First-principles data

We ran r2SCAN on Mg2Pt3Zr (P4/mmm, tetragonal) (in the Mg2TaPt3 lattice) and found that its density of states within about 0.2 eV of the Fermi energy is 0.369 states/eV per atom, its directionally averaged bare plasma frequency is 5.827 eV, its ω_p (basal plane) is 5.767 eV, its intraband plasma frequency ω_p (E ∥ c) is 5.944 eV, its mean ρ_0 × λ over crystal directions is 12.15 10⁻¹⁶ Ω m² and its ρλ figure of merit for basal-plane transport is 12.04 10⁻¹⁶ Ω m².

We ran r2SCAN+SOC on AlNbTi (P6_3/mmc, hexagonal) and found that its density of states within about 0.2 eV of the Fermi energy is 0.422 states/eV per atom.

When BaCdPtSn2 (Imm2, orthorhombic) is calculated with r2SCAN, the density of states within about 0.2 eV of the Fermi energy is 0.434 states/eV per atom.

When BaGa2In2 (I4/mmm, tetragonal) (+1.2% (110) biaxial strain) is calculated with OFR2, the density of states within about 0.2 eV of the Fermi energy is 0.236 states/eV per atom, the strain energy is 3.222 meV/atom and the mean in-plane normal stress in the tension-positive convention is 1.172 GPa.